First-principles data

Task: estimate the r2SCAN+rVV10+SOC result for cadmium beryllium sulfide (CdBe6S7) (R3m) (remark: doubtful: it includes the strain energy of another functional's geometry).
Answer: ΔHf -1.2 eV per atom

Task: estimate the GFN1-xTB (tight binding) result for B2NP (P3m1) (at a pressure of 16 GPa).
Answer: atomic volume 8 Å3/atom

Task: estimate the vdW-DF2 result for titanium sulfide (Ti3S) (R-3c).
Answer: ΔHf -0.5 eV per atom

Q: What does r2SCAN give for AgHg2GaTe4 (I-42m) (remark: doubtful)?
A: The average lattice thermal conductivity at 300 K is 0.823 W m⁻¹ K⁻¹ and the κL along the c axis at 300 K is 0.674 W m⁻¹ K⁻¹.